Simulation summary

Task: estimate the r2SCAN meta-GGA result for NbW3Ni4Ge4 in Pm, #6 (biaxially strained by -0.75% in the (001) plane).
Answer: a-axis lattice constant 6.200 Å, b-axis length 3.601 Å, c lattice constant 7.251 Å, crystal density 12.00 g/cm3, mean NN distance 2.422 Å and distance from nickel to the closest atom in its first coordination shell 2.307 Å

Q: What does r2SCAN meta-GGA give for Mg4CuGa in I422, #97 (under 2 GPa pressure)?
A: The a-axis lattice constant is 6.509 Å, the c lattice constant is 5.153 Å, the crystal density is 3.507 g/cm3, the mean NN distance is 2.696 Å, the distance from gallium to the closest atom in its first coordination shell is 2.576 Å and the first-shell Ga bond distance (max.) is 2.756 Å.

Task: estimate the HSE06 hybrid DFT result for In3Al2Sb3As2 in Cm, #8.
Answer: a-axis lattice constant 14.56 Å, b-axis length 4.386 Å, c lattice constant 10.69 Å, crystal density 5.103 g/cm3, mean NN distance 2.588 Å and angle β between the conventional lattice vectors a and c 119.4 deg

Task: estimate the r2SCAN meta-GGA result for NiPt3Te4 in Fmmm, #69 (biaxially strained by +2% in the (001) plane).
Answer: a-axis lattice constant 7.911 Å, b-axis length 8.068 Å, c lattice constant 13.22 Å, crystal density 9.085 g/cm3, mean NN distance 2.557 Å and distance from nickel to the closest atom in its first coordination shell 2.521 Å

Q: What does DFT (PBEsol) give for CoPd5 in R32, #155 (biaxially strained by -2% in the (0001) plane)?
A: The a-axis lattice constant is 4.599 Å, the c lattice constant is 13.57 Å, the crystal density is 11.85 g/cm3, the mean NN distance is 2.650 Å, the distance from cobalt to the closest atom in its first coordination shell is 2.655 Å and the first-shell Co bond distance (max.) is 2.729 Å.

Q: What does HSE06 hybrid DFT give for In2Al5Sb6As in R3m, #160 (biaxially strained by -1.5% in the (0001) plane)?
A: The a-axis lattice constant is 4.323 Å, the c lattice constant is 76.04 Å, the crystal density is 4.736 g/cm3, the mean NN distance is 2.651 Å, the distance from arsenic to the closest atom in its first coordination shell is 2.589 Å and the first-shell As bond distance (max.) is 2.644 Å.

Q: What does r2SCAN meta-GGA give for BaLa2Ir in R-3m, #166?
A: The a-axis lattice constant is 4.292 Å, the c lattice constant is 31.15 Å, the crystal density is 6.089 g/cm3, the mean NN distance is 3.234 Å, the distance from iridium to the closest atom in its first coordination shell is 2.881 Å and the first-shell Ir bond distance (max.) is 2.881 Å.

Task: estimate the r2SCAN meta-GGA result for Rb2MoWCl12 in R-3m, #166 (biaxially strained by +4.5% in the (0001) plane).
Answer: a-axis lattice constant 9.964 Å, c lattice constant 16.92 Å, crystal density 3.000 g/cm3, mean NN distance 2.469 Å, distance from chlorine to the closest atom in its first coordination shell 2.319 Å and first-shell Cl bond distance (max.) 2.358 Å

Task: estimate the r²SCAN+D3(BJ) result for Hf5S2Se6Te2 in P3m1, #156 (biaxially strained by +2.4% in the (0001) plane).
Answer: a-axis lattice constant 3.846 Å, c lattice constant 30.97 Å, crystal density 7.054 g/cm3, mean NN distance 2.676 Å, distance from tellurium to the closest atom in its first coordination shell 2.878 Å and first-shell Te bond distance (max.) 2.888 Å

Task: estimate the r2SCAN meta-GGA result for Pt4CuZn3 in I4/mmm, #139 (biaxially strained by -1.5% in the (110) plane).
Answer: a-axis lattice constant 4.016 Å, c lattice constant 13.70 Å, crystal density 15.65 g/cm3, mean NN distance 2.635 Å, distance from platinum to the closest atom in its first coordination shell 2.635 Å and first-shell Pt bond distance (max.) 2.882 Å

Task: estimate the r²SCAN+D3(BJ) result for C8H8Fe2N8O4S2 in P-1 (at 0.5 GPa).
Answer: a-axis lattice constant 6.190 Å, crystal density 2.042 g/cm3, mean NN distance 1.218 Å and ΔV/V0 -4.544 %

Q: What does r2SCAN meta-GGA give for Ba2La2O5 in P2_1/c, #14 (biaxially strained by +1.5% in the (001) plane)?
A: The a-axis lattice constant is 7.399 Å, the b-axis length is 7.263 Å, the c lattice constant is 7.035 Å, the crystal density is 6.330 g/cm3, the mean NN distance is 2.418 Å and the distance from lanthanum to the closest atom in its first coordination shell is 2.261 Å.

Task: estimate the r2SCAN meta-GGA result for CaPb2SnTe3S in Pm, #6.
Answer: a-axis lattice constant 7.812 Å, b-axis length 4.446 Å, c lattice constant 7.842 Å, crystal density 6.358 g/cm3, mean NN distance 3.013 Å and angle β between the conventional lattice vectors a and c 108.6 deg

Task: estimate the r²SCAN+rVV10 result for WVSTe3 in P3m1, #156 (alternating spin-up and spin-down (0001) planes).
Answer: a-axis lattice constant 3.471 Å, c lattice constant 27.33 Å, crystal density 7.564 g/cm3 and mean NN distance 2.610 Å

Task: estimate the r2SCAN meta-GGA result for FeZnSn2O6 in R3, #146.
Answer: a-axis lattice constant 5.326 Å, c lattice constant 14.13 Å, crystal density 6.527 g/cm3 and mean NN distance 2.044 Å

Q: What does r2SCAN meta-GGA give for Sc2RuNi in Fm-3m, #225?
A: The a-axis lattice constant is 6.349 Å, the crystal density is 6.481 g/cm3 and the mean NN distance is 2.749 Å.